Simulation summary

When ordered Cd0.5Zn0.5O [P3m1] is calculated with DFT (r2SCAN), the ρ is 6.78 g/cm³, the decomposition energy (negative if stable) is 110 meV/atom and the cohesive energy (E_coh) is 3.39 eV/atom. We ran hybrid DFT (HSE06) on HfNb2O7 [C2/c] and found that its electronic dielectric constant is 4.71, its min ω_opt(Γ) is 102 cm^-1 and its maximum phonon frequency ω_max at Γ (with NAC) is 994 cm^-1. We ran r2SCAN+U on Fe2Pt2O7 [P-1] and found that its ρ is 8.65 g/cm³. We ran DFT (r2SCAN) on Sr(ClO3)2 (strontium chlorate) [P21] and found that its magnetization M is 0.0 μB per atom. We ran hybrid DFT (HSE06) on Be5Si2N6 [Pmm2] and found that its magnetization M is 0.0 μB per atom. When ordered Sr0.5Ca0.5Ta1.5Nb0.5Si4O14 [P1] is calculated with hybrid DFT (HSE06), the calculated electronic band gap is 5.2 eV. When CuAuBe2 [Fm-3m] is calculated with DFT (r2SCAN), the ρ is 10.34 g/cm³, the decomposition energy (negative if stable) is 15 meV/atom, the cohesive energy (E_coh) is 3.86 eV/atom and the DOS at the Fermi level is 0.23 per eV per atom. When MgGaAlO4 [P4122] is calculated with hybrid DFT (HSE06), the calculated electronic band gap is 5.9 eV. We ran r2SCAN+rVV10 on CaC2-type barium dicarbide and found that its V/N is 23 Å^3/atom. When CuMg2O3 [Immm] is calculated with r2SCAN+U, the V/N is 9 Å^3/atom. When ZnPt3O4(100) surface [P-43n] (alternative termination) is calculated with DFT (r2SCAN), the surface energy γ is 1.2 J/m2. When Na2AgAl4Si2 [I4/mmm] is calculated with DFT (r2SCAN), the formation energy from the elements is -0.1 eV/atom. When SnSiF6 [R-3m] is calculated with HSE06+D3, the formation energy from the elements is -2.9 eV/atom. We ran DFT (r2SCAN) on BeCo2N2 [Pm] and found that its calculated lowest direct bandgap is 0.34 eV. We ran HSE06+D3 on (OF2)(CF4) [Cmm2] and found that its magnetization M is 0.0 μB per atom. We ran DFT (r2SCAN) on BiTiF7 [P21] and found that its electronic dielectric constant is 2.83, its min ω_opt(Γ) is 55 cm^-1, its maximum phonon frequency ω_max at Γ (with NAC) is 703 cm^-1 and its average frequency of the IR-active modes is 107 cm^-1. When Pt2ZnGa2Ge [Pnma] is calculated with revTPSS, the formation energy from the elements is -0.4 eV/atom. When Mg10N [C2/m] is calculated with DFT (r2SCAN), the bulk elastic modulus is 44 GPa. We ran DFT (r2SCAN) on KMo3Se3 [P63/m] and found that its lowest plasma energy Ep over electric-field directions is 0.04 eV, its intermediate-to-maximum principal plasma frequency ratio is 0.01, its flat-surface solar absorptance is 65 %, its daylight transmittance at a film thickness of 200 nm is 2 %, its localized surface plasmon resonance quality factor −ε1/ε2 at 555 nm is 0.00 and its reflectivity R(λ = 555 nm) is 38 %. We ran r2SCAN+U on LaCrO4 (lanthanum chromate(V)) [I41/amd] (remark: the crystal is unstable) and found that its negative of the reaction energy with ice is 0.52 eV per molecule. When K4Zn7Sn6Sb10 [R3c] is calculated with hybrid DFT (HSE06), the magnetization M is 0.0 μB per atom. When Mg3BeSe4 [I-42m] is calculated with r2SCAN+rVV10, the formation energy from the elements is -1.3 eV/atom. When Mn2Fe3Ni3 [R-3m] is calculated with DFT (r2SCAN), the shear modulus G is 78 GPa and the elastic modulus (E) is 202 GPa. We ran hybrid DFT (HSE06) on NH4AlGeO4 [Pna21] and found that its calculated electronic band gap is 5.9 eV. When ordered W0.5Mo0.5SeS [Pm] (temperature: 300) is calculated with r2SCAN+rVV10, the phonon thermal conductivity κph in the direction where it is highest, from the Boltzmann equation with r2SCAN at 300 K is 69.18 W/mK, the average lattice thermal conductivity κL at 300 K without isotope scattering (Boltzmann transport equation, r2SCAN) is 44.34 W/mK, the τ_4ph⁻¹/τ_tot⁻¹ for heat-carrying modes (r2SCAN-BTE, T = 300 K) is 2.0 %, the phonon MFP at 50% of cumulative κL at 300 K from the Boltzmann transport equation with r2SCAN is 180.2 nm, the BTE-calculated LTC along the a axis at 300 K using r2SCAN is 51.49 W/mK and the r2SCAN lattice thermal conductivity κL in the b direction at 300 K from the phonon Boltzmann equation is 69.18 W/mK. We ran HSE06 with spin-orbit coupling where it matters, over all directions on In4SeS3 [Pmn21] and found that its electron effective mass is 0.45 m₀. We ran Meep, on r2SCAN with the gap of HSE06 on SrBiO2Br [Pnma] and found that its wire-grid polarizer extinction ratio at 193 nm is 36.8 dB and its TM transmittance of the wire-grid polarizer at 193 nm is 23 %. When Mg3CdTe4 [P-43m] is calculated with PBEsol, with HSE06's band energies, the acoustic scattering fraction of the p-type resistivity ρac/ρ (nearest 5%) is 15 %, the τm (holes) is 19 fs, the μh (best axis, full matrix elements) is 41 cm2/V·s, the magnitude of the Seebeck coefficient at a hole concentration of 10¹⁸ cm⁻³ in that model is 490 uV/K, the valence-band DOS mass m*_DOS based on HSE06 band energies is 1.27 m₀ and the hole weighted mobility μw (mobility × DOS mass^(3/2)) is 58 cm2/V·s. When GeS2 (germanium disulphide) [P42/nmc] is calculated with DD-RSH-CAM with spin-orbit coupling, the calculated electronic band gap is 2.6 eV. As measured, GeS2 (amorphous) has an optical gap of 3.07 eV (298 K, Tauc gap). When La2RuOs3 [R-3m] is calculated with r2SCAN+rVV10, with independent particles, the k (film, λ = 248 nm) is 2.81 and the n (film, λ = 248 nm) is 1.88. We ran DFT (r2SCAN) on Hf2MnCo5B2 [P4/mbm] (remark: the magnetic order is undecided) and found that its largest site-resolved magnetic moment is 3.49 μB, its magnetic polarization J is 0.57 T, its unsigned degree of spin polarisation at EF is 56 % and its magnetic energy difference ΔE = E_other − EFM (lowest-energy other order) is 3 meV per magnetic atom. When CuCd2AlTe4 [I-42m] is calculated with HSE06 with spin-orbit coupling, the Eg,dir − Eg (HSE06+SOC) is 0.00 eV and the Eg(HSE06) − Eg(HSE06+SOC) is 0.27 eV.